DFT results

DFT (PBE) gives a neutral aluminum vacancy defect (Vac_Al) in In2AlP3 [P3m1] (24-atom host supercell) a mean outward relaxation of the nearest neighbours around the defect of 0.078 Å and a maximum displacement of a host atom from its unrelaxed position of 0.338 Å.
DFT (PBEsol) gives a neutral zirconium-on-lead antisite defect (Zr_Pb) (site 2 of 2) in PZT 50/50 (Pb2ZrTiO6) [P4mm] (30-atom host supercell) a mean outward relaxation of the nearest neighbours around the defect of -0.094 Å and a maximum displacement of a host atom from its unrelaxed position of 0.663 Å.
DFT (PBEsol) gives a neutral arsenic vacancy defect (Vac_As) in Li2Fe2PAs [P4mm] (24-atom host supercell) a mean outward relaxation of the nearest neighbours around the defect of -0.153 Å and a maximum displacement of a host atom from its unrelaxed position of 0.155 Å.
DFT-LDA gives a neutral aluminum vacancy defect (Vac_Al) (site 1 of 3) in Ga3Al3PSb5 [P3m1] (36-atom host supercell) a mean outward relaxation of the nearest neighbours around the defect of -0.096 Å and a maximum displacement of a host atom from its unrelaxed position of 0.786 Å.
DFT (PBEsol) predicts that a neutral germanium vacancy defect (Vac_Ge) (site 1 of 2) in GeSi2N4 [Pm] (28-atom host supercell) has a mean outward relaxation of the nearest neighbours around the defect of 0.002 Å and a maximum displacement of a host atom from its unrelaxed position of 0.214 Å.
DFT (PBEsol) predicts that a neutral indium vacancy defect (Vac_In) (site 2 of 2) in In2GaAlO6 [R3] (40-atom host supercell) has a mean outward relaxation of the nearest neighbours around the defect of 0.151 Å and a maximum displacement of a host atom from its unrelaxed position of 0.409 Å.
DFT (PBEsol) gives a neutral zirconium vacancy defect (Vac_Zr) in ZrHfO4 [I-4m2] (30-atom host supercell) a mean outward relaxation of the nearest neighbours around the defect of 0.197 Å and a maximum displacement of a host atom from its unrelaxed position of 0.273 Å.
DFT (PBE) gives a neutral Ga vacancy (site 1 of 4) in InGa4AlSb6 [P3m1] (36-atom cell) a mean outward relaxation of the nearest neighbours around the defect of -0.298 Å and a maximum displacement of a host atom from its unrelaxed position of 0.348 Å.
rev-vdW-DF2 predicts that a neutral tungsten vacancy defect (Vac_W) in TaWTe4 [P-6m2] (24-atom host supercell) has a mean outward relaxation of the nearest neighbours around the defect of -0.064 Å and a maximum displacement of a host atom from its unrelaxed position of 0.154 Å.
DFT (PBE) gives a neutral nickel vacancy defect (Vac_Ni) in cubic nickel diarsenide (24-atom host supercell) a mean outward relaxation of the nearest neighbours around the defect of -0.031 Å and a maximum displacement of a host atom from its unrelaxed position of 0.075 Å.
DFT (PBE) gives a neutral cadmium-on-tellurium antisite defect (Cd_Te) in wurtzite cadmium telluride (36-atom host supercell) a mean outward relaxation of the nearest neighbours around the defect of 0.145 Å and a maximum displacement of a host atom from its unrelaxed position of 0.534 Å.
r2SCAN+D3(BJ) gives a neutral sulfur vacancy defect (Vac_S) in HfSSe [P-3m1] (24-atom host supercell) a mean outward relaxation of the nearest neighbours around the defect of 0.080 Å and a maximum displacement of a host atom from its unrelaxed position of 0.082 Å.
DFT (r2SCAN) predicts that a neutral boron vacancy defect (Vac_B) (next to 3 N and 1 P) in B2NP [R3m] (28-atom host supercell) has a mean outward relaxation of the nearest neighbours around the defect of 0.238 Å and a maximum displacement of a host atom from its unrelaxed position of 0.396 Å.
PBE+D3(BJ) predicts that a neutral W vacancy in TaWS2Se2 [P-6m2] (24-atom cell) has a mean outward relaxation of the nearest neighbours around the defect of 0.052 Å and a maximum displacement of a host atom from its unrelaxed position of 0.093 Å.
DFT (PBE) predicts that a neutral yttrium-on-aluminum antisite defect (Y_Al) in YAlSi [Cmcm] (36-atom host supercell) has a mean outward relaxation of the nearest neighbours around the defect of 0.074 Å and a maximum displacement of a host atom from its unrelaxed position of 0.092 Å.
DFT (r2SCAN) gives a neutral ruthenium vacancy defect (Vac_Ru) in MoRuN2 [P63/mmc] (32-atom host supercell) a mean outward relaxation of the nearest neighbours around the defect of 0.006 Å and a maximum displacement of a host atom from its unrelaxed position of 0.130 Å.